First-principles data

PBEsol predicts that a Zr₄ZnIn(010) slab (C2/m) (slab thickness = 7.8 Å) has a surface energy γ of 1.71 J/m².
PBEsol gives a PdAg₅Sn₂(112̄0) slab (P3m1) (slab thickness = 4.6 Å) a surface energy γ of 0.83 J/m².
BEEF-vdW gives the (100) surface of TiV2Mn (Immm) (7.3 Å film) (remark: doubtful: it includes the strain energy of another functional's geometry) a surface energy γ of 2.57 J/m².
mBEEF predicts that a Ga₃AlP₃Sb(112̄0) slab (R3m) (slab thickness = 6.0 Å) (remark: doubtful: it includes the strain energy of another functional's geometry) has a surface energy γ of 0.73 J/m².
HSE06 gives the (001) surface of BaNCOI (Pnma) (5.9 Å film) a surface energy γ of 0.19 J/m².
PBEsol gives a CaIn₂SnBi₂(110) slab (Pmc2₁) (slab thickness = 12.7 Å) a surface energy γ of 0.50 J/m².
r2SCAN gives an Ir₃PtGa₄(110) slab (P4/mmm) (slab thickness = 8.2 Å) a surface energy γ of 1.57 J/m².
PET-OMat-S (machine-learned potential) predicts that a Ta₃MoSi₂(110) slab (Fmm2) (slab thickness = 4.3 Å) has a surface energy γ of 2.26 J/m².